Calculated properties

r²SCAN run on Ni-doped polar orthorhombic HfO₂ (Pca2₁) with Ni on 6.25% of cation sites and charge-compensating vacancies on 3.12% of O sites, stress-free, one quasi-random Hf30Ni2O62 cell, uniform polarization reversal through the tetragonal structure (remark: the same calculation in r2SCAN+rVV10 missed its lab check; the tetragonal structure is distorted; real films switch at far lower fields) finished: intrinsic coercive field for forward switching, from the steepest slope of the energy path = 25.7 MV/cm, intrinsic coercive field from the maximum slope of the switching path, backward = 14.7 MV/cm
r2SCAN+rVV10 run on free-standing (101) slab of polar orthorhombic (Pca21) Hf₀.₅Zr₀.₅O₂ with 6 cation layers, polar axis c, Hf and Zr in alternate planes, with 1 × (OH⁻ added on the positive face and H⁺ added on the negative face) per 37 Å² cell (remark: not checked against measurements) finished: γ_surf (mean of both faces, relative to the crystal and free H2O at 0 K) = 1.5 J/m^2, relative energy ΔE taking the bulk m-phase (P21/c) and isolated H₂O at 0 K as zero = 600.1 meV per cation, E_rel of the parent crystal (reference: bulk monoclinic P21/c) = 38.7 meV per cation, reaction energy ΔE per +/− charge pair deposited on the surfaces of the adsorbate-free slab, with H₂O as reactant (negative if downhill) = -3.115 eV
PW6B95-D3(BJ)//ωB97X-D3(BJ) run on abstraction reaction MoO₂F₂ + CH₃ → MoO₂F + CH₃F in the gas phase (remark: the same calculation in ωB97M-V missed its lab check on activation energies) finished: enthalpy of activation at 298 K (doublet pathway, from separated reactants) = 84.4 kJ/mol
r2SCAN+rVV10 run on wurtzite GaN with Dy on 8.33% of the cation sites, stress-free, one quasi-random Ga44Dy4N48 cell (remark: not checked against measurements) finished: piezoelectric coupling coefficient k_t^2 = 3.2 %